Task: estimate the r²SCAN+rVV10 result for NO adsorbed on amorphous SiO2 with 4.1 OH per nm² (coverage 0.69 per nm², intact) (remark: one small patch, and a learned potential made the glass; the surface is metastable, as it has a lower form).
Answer: distortion energy of the surface on adsorption 0.01 eV, adsorbate deformation energy 0.00 eV, interaction energy of the strained adsorbate and surface in the distortion/interaction analysis -0.29 eV, dispersion component of the adsorption energy from the nonlocal correlation functional -0.10 eV, change in zero-point vibrational energy on adsorption 0.03 eV and maximum harmonic frequency of the adsorbate 1974 cm-1